Calculated properties

When a Si(100) (Fd-3m)/ZnP2(001) (P4_32_12) junction is calculated with r2SCAN+rVV10, the W_sep is 1.45 J m⁻², the minimum interfacial distance is 2.30 Å and the interface dipole is 0.675 eV. When a TiRe(100) (Pm-3m)/ZnIn2Te4(100) (I-4) junction is calculated with r2SCAN+rVV10 (remark: this method failed a lab check: work of separation), the W_sep is 2.55 J m⁻². When an YN(100) (Fm-3m)/InP(110) (F-43m) junction is calculated with r2SCAN+rVV10, the W_sep is 0.677 J m⁻², the minimum interfacial distance is 2.34 Å and the interface dipole is -1.64 eV. We ran r2SCAN+rVV10 on a Li(100) (Im-3m)/LaBi(100) (Fm-3m) junction and found that its W_sep is 0.891 J m⁻², its minimum interfacial distance is 2.80 Å and its ΔΦ (Li relative to LaBi) is -0.798 eV. When a LaYO3(001) (Pnma)/TmNiSb(110) (F-43m) junction is calculated with r2SCAN+rVV10, the W_sep is 2.07 J m⁻², the minimum interfacial distance is 2.07 Å and the interface dipole is -1.18 eV. When a CoAsS(120) (Pca2_1)/CuGaSe2(101) (I-42d) junction is calculated with r2SCAN+rVV10, the W_sep is 0.852 J m⁻², the minimum interfacial distance is 2.19 Å and the interface dipole is -0.0142 eV. When a Th(100) (Fm-3m)/TaC(100) (Fm-3m) junction is calculated with r2SCAN+rVV10, the W_sep is 2.66 J m⁻², the minimum interfacial distance is 2.61 Å and the ΔΦ (Th relative to TaC) is 0.00212 eV. We ran r2SCAN+rVV10 on a W2B(211) (I4/mcm)/LaMg(100) (Pm-3m) junction, coincidence cell 2 and found that its W_sep is 3.14 J m⁻², its minimum interfacial distance is 2.66 Å and its ΔΦ (W2B relative to LaMg) is 2.49 eV.